Simulation summary

Au12WMg3 in P4/mmm was studied in LDA (remark: doubtful: it includes the strain energy of another functional's geometry), where its ΔE_f equals -0.1 eV atom⁻¹. AuSi4P2 in C2/m was studied in RPA@r2SCAN, where its ΔE_f equals 0.2 eV atom⁻¹. Within r²SCAN, Ga3Zn4MnY2 in P-4m2 is found to have a ΔE_f of -0.5 eV atom⁻¹. SnSTe in P2/m was studied in r2SCAN+rVV10, where its ΔE_f equals -0.3 eV atom⁻¹. Ru4Zn3Sn in I4/mmm was studied in r²SCAN, where its ΔE_f equals 0.1 eV atom⁻¹. PbMn2F6 in P-31m was studied in PBEsol, where its ΔE_f equals -2.3 eV atom⁻¹. Ag3Cr in Pm-3m was studied in r²SCAN, where its ΔE_f equals 0.2 eV atom⁻¹. Within r2SCAN+D3(BJ), Ti5S4Se6 in Cm (Cm order with 50% unlike pairs) is found to have a ΔE_f of -1.4 eV atom⁻¹. TiLiNa2Cl6 in P-3m1 was studied in HSE06, where its ΔE_f equals -1.9 eV atom⁻¹. Within MS0, PdNiBaP4 in I-4m2 (remark: doubtful: it includes the strain energy of another functional's geometry) is found to have a ΔE_f of -0.6 eV atom⁻¹. Within LDA, MoHf2 in C2/m (remark: doubtful: it includes the strain energy of another functional's geometry) is found to have a ΔE_f of -0.1 eV atom⁻¹. CuMgF6 in C2/m was studied in r²SCAN (remark: doubtful: it includes the strain energy of another functional's geometry), where its ΔE_f equals -2.0 eV atom⁻¹.